Computed values

A 2D slab of MoTe2 was studied in HSE06@PBE, where its calculated smallest direct gap equals 1.514 eV. Within LDA (VWN), a 2D slab of WS2 (bilayer, one layer rotated by 180°, S directly above W) is found to have a calculated smallest direct gap of 1.786 eV. Within revTPSS, a 2D slab of HfSe2 (2L, θ = 0°, Se aligned over a deeper Se atom) is found to have a calculated smallest direct gap of 1.475 eV. Within PBE+D3(BJ), a sheet of SnZnTe2 (two layers, parallel, Te over Zn) is found to have a calculated smallest direct gap of 0.720 eV.